formula	space group	theory	result
MnRuRhAl	F-43m	r2SCAN	interband ε_2 at 0.5 eV 41; interband ε_2 at 0.75 eV 21; interband ε_2 at 1 eV 37; interband ε_2 at 1.25 eV 34; interband ε_2 at 1.5 eV 33; interband ε_2 at 2 eV 23
Pt₂Ag₂Au₃ intermetallic	No. 12	r2SCAN	CIE L* 82; CIELAB a* (+ red, − green) 0.00; colour coordinate b* 4; chroma (C*_ab) 4
Gd2Ta2O7Cl2	C2/m	r2SCAN	conduction-band effective mass 2.40 mₑ
CaMgIr₂Ga₂ intermetallic	No. 164	r2SCAN	magnitude of C_Q(Mg) 7.98 MHz; highest Mg NQR frequency 2.40 MHz; EFG V_zz (Ga) 6.70 ×10²¹ V/m²; Ga-site field-gradient asymmetry parameter 0.00; magnitude of C_Q(Ga) 27.7 MHz; highest Ga NQR frequency 13.9 MHz
La₃Cu₄Ga₂ intermetallic	No. 12	r2SCAN	formation energy per atom -0.36 eV per atom
Mn1 O8 P2 Ti1	No. 146	r2SCAN+U	in-plane (ab) hole effective mass 43 mₑ
BaPdAgAu intermetallic	No. 160	r2SCAN	EFG V_zz (Ba) -11.1 ×10²¹ V/m²; Ba-site field-gradient asymmetry parameter 0.00; magnitude of C_Q(Ba) 63.4 MHz; highest Ba NQR frequency 31.7 MHz; EFG V_zz (Pd) 10.3 ×10²¹ V/m²; Pd-site field-gradient asymmetry parameter 0.00
Ba₂Y₂O₅ (barium yttrium oxide)	No. 123	r2SCAN	average Bader volume per Ba atom 25.2 Å3; average Bader volume per Y atom 13.7 Å3; average Bader volume per O atom 16.9 Å3
La₃PdSi₃ (lanthanum palladium silicide)	No. 12	r2SCAN	EFG V_zz (Pd) 17.5 ×10²¹ V/m²; Pd-site field-gradient asymmetry parameter 0.18; magnitude of C_Q(Pd) 280 MHz; highest Pd NQR frequency 83.4 MHz
BaGa2Se4	I422	r2SCAN+rVV10	K/μ 1.68; v_l 3.47 km s⁻¹; shear sound velocity 2.00 km s⁻¹; mean sound speed 2.22 km s⁻¹; Θ_D 216 K; minimum phonon thermal conductivity 0.45 W/mK
AgNiScF₆ (silver nickel scandium fluoride)	No. 163	r2SCAN+U	minimum Ni–F interatomic distance 2.01 Å; minimum Sc–F interatomic distance 2.03 Å; minimum Ag–F interatomic distance 2.47 Å
CaBi₂FeO₆ (calcium bismuth iron oxide)	No. 146	r2SCAN+U	distance to the convex hull 86 meV per atom; crystallographic density D_x 7.26 g/cm3; ΔE_f with SOC -1.640 eV per atom
C₂₄H₃₂CuN₈O₄S₂	No. 2	r2SCAN+rVV10	minimum N–H interatomic distance 1.02 Å; minimum H–C interatomic distance 1.08 Å; minimum N–C interatomic distance 1.17 Å; minimum C–O interatomic distance 1.23 Å; minimum C–S interatomic distance 1.62 Å; minimum N–Cu interatomic distance 1.95 Å
PbAm₂O₂ (lead americium oxide)	No. 139	r2SCAN	ω_p 3.71 eV; v_F,rms 4.10 ×10⁵ m/s; ρ_0 × λ 23.6 ×10⁻¹⁶ Ω m²; minimum plasma frequency 0.67 eV; ħω_p (max) 4.52 eV; product of resistivity and electron mean free path along the most favourable axis 16.3 ×10⁻¹⁶ Ω m²
Ge3 La5 Se1	No. 193	r2SCAN	ω_p 1.41 eV; v_F,rms 2.01 ×10⁵ m/s; ρ_0 × λ 54.5 ×10⁻¹⁶ Ω m²; minimum plasma frequency 1.31 eV; ħω_p (max) 1.59 eV; product of resistivity and electron mean free path along the most favourable axis 40.1 ×10⁻¹⁶ Ω m²
CsCdRhF6	Imma	r2SCAN shifted to the HSE06 gap	n_a(589 nm) 1.68; refractive index n along [010] at λ = 589 nm 1.59; refractive index along the c axis at 589 nm 1.59